Simulation summary

The (Al_{Si}–Au_{Si}) defect complex in diamond cubic Si (charge -1, spin 1/2, about Cs symmetry, nucleus: Si with 4 Si at 2.36 Å, 3.82 Å from the atom with the most spin, mean of 2 alike) was studied in PBEsol on HSE06 geometries (remark: the isotropic part lacks core polarization), where its Si-29 contact hyperfine constant equals -22.6 MHz and its anisotropic ²⁹Si hyperfine constant b (A∥ = a + 2b) equals -3.89 MHz.